Simulation summary

At the r²SCAN level, cubic In$_2$AuPd (space group #225) shows a near-Fermi-level density of states (DOS, window half-width ≈ 0.2 eV) of 0.235 states/eV per atom and a ⟨v$_F$⟩ of 12.03 10⁵ m/s.
At the r²SCAN level, tetragonal CrZrB (space group #129) shows a near-Fermi-level density of states (DOS, window half-width ≈ 0.2 eV) of 0.612 states/eV per atom.